LiCuTa2O6 (space group R3) by DFT-PBE -> formation energy -2.43 eV per atom
ordered Ge0.5Si2.5N4 (space group I-4, no. 82), ε_biax = +1.5% in the (100) plane by DFT (r2SCAN) -> computed band gap 4.17 eV
Mg2ZnO3 (space group P6_3mc, no. 186) by MACE-MPA-0 (machine-learned potential) -> volume 12.2 Å³ per atom
BaPbTi2O6 (space group Cm) by SevenNet-l3i5 (machine-learned potential) -> volume 13.3 Å³ per atom
InGa2AlTe4 (space group P3m1, no. 156) by vdW-DF-cx -> formation energy -0.29 eV per atom
Mn2Ag4GaSn (space group R-3m, no. 166) by WC -> net magnetic moment 1.04 μB per atom
Sr2NbHfO6 (space group P4/mmm), at 8 GPa by DFT-PBEsol -> density of states within about 0.2 eV of the Fermi level 0.212 states/eV per atom
CuAu-type In0.5Ga0.5As, 3 GPa by hybrid DFT (HSE06) -> computed smallest direct gap 1.014 eV [experiment: In0.5Ga0.5As (alloy, F-43m) at ambient pressure: band gap 0.81 eV]
GaAlPSb (space group Pmm2) by GW (G0W0 from PBEsol) (remark: doubtful: the step to a band edge, which was taken from another method's bands, may not hold here) -> computed band gap 0.86 eV
zirconium oxysulfide (space group F-43m, no. 216) by CHGNet 0.3.0 (machine-learned potential) -> lowest optical phonon at the zone centre (negative if imaginary) -299.4 cm⁻¹
TaTiRu2Co2 (space group Imm2, no. 44) by PET-OMat-S (machine-learned potential) -> lowest optical phonon at the zone centre (negative if imaginary) -80.25 cm⁻¹
HgMn2SSe2 (space group Imm2, no. 44) by DFT-PBE -> density 5.303 g/cm³, mean distance to the nearest neighbour 2.523 Å, lattice constant a 4.202 Å, lattice constant b 4.212 Å, lattice constant c 17.71 Å, mean distance from the Mn site to its 4 nearest neighbours 2.530 Å